DFT results

At the r²SCAN level, Rb_i in amorphous Al₂O₃ (q = +1, midgap Fermi level, mean over the most stable site in each supercell) (remark: not checked against measurements; a learned potential made the glass) shows a solution energy relative to bulk Rb of -0.66 eV and a dissolution energy with respect to a free Rb atom of -1.41 eV. At the harmonic transition-state theory on optB88-vdW//rev-vdW-DF2 level, the formation of Ti(N(CH₃)₂)2Cl* and AlH(CH₃)₂Cl* from Ti(N(CH₃)₂)2Cl₂* and AlH(CH₃)₂* on the Al termination of γ-TiAl(110) (remark: the same calculation in rev-vdW-DF2 missed its lab check on barriers; the saddle is only one stage's, and another may be higher; DFT didn't follow the whole path) shows a log₁₀(k1/s⁻¹), forward step, per site with θ = 1 for each adsorbed reactant, T = 200 °C of 6.1, a log₁₀(k1/s⁻¹), forward step, per site with θ = 1 for each adsorbed reactant, T = 300 °C of 7.5 and a log₁₀(k1/s⁻¹), forward step, per site with θ = 1 for each adsorbed reactant, T = 400 °C of 8.4. At the r2SCAN-D4/SMD//B3LYP-D4 level, the attack of HF(aq) that breaks the Si–N bond of Si(NH₂)₃-NHSi(NH₂)₃ (a cluster representing silicon nitride) (3 additional explicit H₂O, etchant at 1 mol L⁻¹, associative reaction path) (remark: this method missed its lab check) shows a ΔG‡ of TS4 (Si–N bond scission) measured from the separated reactants at 25 °C of -25.2 kJ mol⁻¹ and a Gibbs free energy of the product complex relative to the separated reactants at 25 °C of -86.4 kJ mol⁻¹. At the r²SCAN level, hexagonal CaCd₂ (No. 194) (r2SCAN lattice parameters and atomic positions) shows a ⟨vF⟩ of 6.89 ×10⁵ m/s. According to transition-state theory on HSE06-D3(BJ)//r2SCAN+rVV10, the reaction PH3(g) → PH2* + H* (dissociative adsorption) at the two atoms of the upper terrace's last dimer (bare Si and bare Si) on clean, stepped (001) surface of silicon (2×1, SB steps, rebonded edge) (periodic surface cell, 4.73 nm²) (remark: r2SCAN+rVV10 missed its lab check on barriers; a bare dimer is flat rather than buckled in some state; the steps were kept buckled, though a level form with spins is lower in some methods) has a log10 of the gas-surface reaction rate in s⁻¹ per free site at a reactant gas pressure of 1 Torr and 800 °C of 4.7, a log10 of the gas-surface reaction rate in s⁻¹ per free site at a reactant gas pressure of 1 Torr and 1000 °C of 4.4, a base-10 logarithm of the rate constant (s⁻¹) at 400 °C, with the adsorbed state as the initial state of 6.3, a base-10 logarithm of the rate constant (s⁻¹) at 600 °C, with the adsorbed state as the initial state of 7.7, a base-10 logarithm of the rate constant (s⁻¹) at 800 °C, with the adsorbed state as the initial state of 8.6 and a base-10 logarithm of the rate constant (s⁻¹) at 1000 °C, with the adsorbed state as the initial state of 9.2. At the PBEsol on r2SCAN geometries level, the (111) ISF in cubic AlAs (No. 216) shows a fault energy per unit area of 18.4 mJ/m². At the LDA on r2SCAN+rVV10 geometries level, an isolated slab with 5 metal-atom layers built from bulk ferroelectric Pca21 HfO₂ in the (111) orientation (polar axis ∥ c, O→N substitution on the (+) face and H⁺ added on the (−) face, 1 each per cell (45 Å²)) (remark: not checked against measurements) shows a surface energy (mean of both faces, relative to the crystal and free NH3 and H2O at 0 K) of 1.75 J/m^2, an excess energy over the bulk monoclinic (P21/c) polymorph and free NH₃ and H₂O molecules at 0 K of 537.9 meV per cation, an energy of the uncleaved crystal above the bulk monoclinic phase (space group P21/c) of 48.6 meV per cation and an energy change relative to the clean slab per surface charge pair added, with NH₃ uptake and H₂O release (negative if favourable) of 0.429 eV. According to a mean-field microkinetic model on rev-vdW-DF2 (worse than guessing on published processes), thermal ALD of Ni2Si on Ni-terminated δ-Ni2Si(100) (axes b < a < c) from NiCp2, then SiH2I2 (doses: 10 Pa for 2 s then 100 Pa for 10 s, with 5 s purges) (remark: this model missed its lab check; the model has no sink for the precursor's carbon, so any that stays limits growth; some by-products' volatility is assumed; saturation is unsure, as dense layers rebuild the surface; no growth of Ni2Si, with solid C favoured; that may be false, as this functional puts deposition too far uphill; a gap in growth may be false, as a full layer can jam in the model) has a net Ni growth per cycle at 400 °C of 0.0083 atoms/nm² and a net Si growth per cycle at 400 °C of 0.017 atoms/nm². At the HSE06 ΔSCF on r2SCAN+rVV10 geometries level, a Cl atom (in Cl3Hf; bonded to Hf; Cl-Hf 2.33 Å) of reacted HfCl4 (split into Cl3Hf (on F and O) and Cl (on Al)) on F-terminated amorphous Al₂O₃ (7.2 F nm⁻²) (coverage = 0.90/nm2) (remark: its lab check passed, but had no case like this; one small patch, and a learned potential made the glass; the surface is metastable, as it has a lower form; other products may be lower) shows a Cl 2p3/2 binding energy (referenced to the vacuum level of the adsorbate-free surface, calibrated to one measured line) of 205.35 eV. According to HSE06 on r2SCAN geometries, a Ga atom (bonded to 4 O at 1.82 to 1.90 Å) (the higher in coupling of 2 such) in amorphous multicomponent oxide with In, Ga and Zn cations in a mole ratio of 1:3:2 (quenched, defect-free, sample ID 1) (remark: such values missed their lab check; a learned potential made the glass) has a C_Q(⁷¹Ga) of 27.7 MHz. According to HSE06 on r2SCAN geometries, an O vacancy (charge +1; the missing O was bonded to 1 In and 2 Ga; nearest metals Ga at 1.5 Å, Ga at 1.7 Å, In at 2.4 Å, In at 3.4 Å and In at 3.7 Å) in amorphous InGaZnO4 (cooled at 270 K/ps) (remark: not checked against measurements; a learned potential made the glass; this form is never the stable one in HSE06) has an rms EPR linewidth ΔB_rms (whole pattern, In, Ga and H hyperfine structure) of 60.0 mT, a standard deviation of the full EPR spectrum due to In, Ga and H hyperfine splittings excluding the largest-contributing nucleus of 31.2 mT and a spin delocalization (participation ratio, fraction of the ~170-atom cell) of 0.046. At the harmonic transition-state theory on optB88-vdW//rev-vdW-DF2 level, the reaction SiCl2N(CH3)2* → N(CH3)2* + SiCl2* on Si-terminated CoSi2(111) (remark: the same calculation in rev-vdW-DF2 missed its lab check on barriers) shows a base-10 logarithm of the forward reaction rate constant in s⁻¹ at 200 °C of 5.6, a base-10 logarithm of the forward reaction rate constant in s⁻¹ at 300 °C of 7.0, a base-10 logarithm of the forward reaction rate constant in s⁻¹ at 400 °C of 7.9 and a log10 of the reverse reaction rate per site in s⁻¹ at unit coverages and 300 °C of 10.0.